{"formula": "HBr/GaN(10-10) (1.0 molecules nm⁻² adsorbed on the clean surface)", "case": "periodic surface cell, 0.99 nm² in area", "xc": "r2SCAN+rVV10", "highest occupied level of the slab's upper half (relative to vacuum) [eV]": -6.32, "lowest unoccupied level of the slab's upper half (relative to vacuum) [eV]": -4.30}